r2SCAN+D3(BJ) gives CrB-type YGe a cell volume per atom of 22.4 Å³ per atom. optPBE-vdW gives Rh2Cu (P-3m1) a D(E) averaged from about 0.4 eV below to about 0.4 eV above E_F of 1.210 states/eV per atom. DFT (r2SCAN) predicts that trigonal As2 Hf1 Mn1 (P-3m1) has a K_0 of 87 GPa. r2SCAN+SOC predicts that a (100)-oriented tetragonal Al2 Ir1 Ti1 surface (I-4m2) (thickness t = 11.7 Å) (remark: doubtful: it includes the strain energy of another functional's geometry) has a surface energy per unit area of 1.96 J/m2. DFT (r2SCAN) gives a (001)-oriented monoclinic Ge1 Si5 surface (P21/m) (H-terminated 9.5 Å slab) a surface energy referenced to the bulk and molecular H2 of 0.125 J/m2. DFT (r2SCAN) predicts that a neutral sulfur-site vacancy (site 1 of 4) in trigonal Cd5 S4 Se2 Zn1 (P3m1) (36-atom supercell) has a calculated largest spacing between adjacent energy levels near the Fermi level of 1.218 eV and a calculated energy separation between the highest filled and lowest empty states of 1.218 eV. PET-MAD-S 1.6 (machine-learned potential) gives a (010)-oriented monoclinic P6 Sc5 Y1 surface (C2/m) (thickness t = 5.6 Å) a surface energy per unit area of 1.80 J/m2. DFT (r2SCAN) predicts that Na3Ba2CaSb2Bi (Amm2) has an electron band mass of 0.35 m0.